## rhombohedral K₂LiAsI₆ (R-3, rhombohedral)
r2SCAN+rVV10 results
band centre from the valence band top (filled shells, I 5p): -1.27 eV

## MnUI6 (P-31m)
r2SCAN+U+rVV10 results
band centre from the valence band top (filled shells, I 5p): -2.06 eV

## orthorhombic Bi₄Se₃S₃ (Pmc2₁, orthorhombic)
r2SCAN+rVV10 results
band centre from the valence band top (filled shells, S 3p): -2.16 eV

## C9H27Si3Sn (R32)
r2SCAN+rVV10 results
band centre from the valence band top (filled shells, C 2p): -4.31 eV
electrons per atom (filled shells, H 1s): 0.6
band centre from the valence band top (filled shells, H 1s): -4.70 eV